Computed values

Within RPBE + transition-state theory with r2SCAN vibrations, Pt2Al3 [P-3m1] (0.2 at.% excess Al) (remark: the same calculation in r2SCAN missed its lab check on diffusion in compounds; a lower path may exist) is found to have a Arrhenius activation energy at 300 °C of the net-transport (not tracer) diffusivity of Pt (along c) of 3.17 eV, a log10 of the net-transport (not tracer) diffusivity of Pt in cm²/s at 100 °C (along c) of -44.5, a log10 of the net-transport (not tracer) diffusivity of Pt in cm²/s at 300 °C (along c) of -29.5 and a log10 of the net-transport (not tracer) diffusivity of Pt in cm²/s at 400 °C (along c) of -25.4.